DFT results

formula; symmetry; case; theory; remark; result
Ba2SrRuO6; I4/m; -1.5% biaxial strain parallel to (001), zero out-of-plane strain; hybrid DFT (HSE06); "not the ground state; doubtful"; calculated energy gap 0.70 eV
K5H4Br; Immm; in the K5H4Cl lattice; DFT (r2SCAN); without LO-TO splitting; ω_max(Γ) 746 cm⁻¹
TaPd; P4/nmm; biaxial ε∥ = +1.5%, (001) plane; HISS; -; wavenumber of the lowest-lying optical phonon at the Brillouin zone centre (negative if imaginary) 140.9 cm⁻¹
CuAuGa2S4; I-4; -; r2SCAN+rVV10; -; hole effective mass (harmonic mean over directions) 0.424 mₑ
Hg3SeTe2; I-4m2; -; BLYP; -; wavenumber of the lowest-lying optical phonon at the Brillouin zone centre (negative if imaginary) 19.03 cm⁻¹
AgCuBi; I4mm; -; PET-OMAD-S (machine-learned potential); -; atomic volume 19.1 A^3/atom
Cr2Pt3; I4/mmm; -; DFT (LDA); -; "N(E) within ~0.2 eV of EF 1.011 states/eV per atom; largest atomic spin magnetic moment 0.000 Bohr magnetons"
Ga3AlP3N; Amm2; -; DFT (r2SCAN); -; atomic volume 17.6 A^3/atom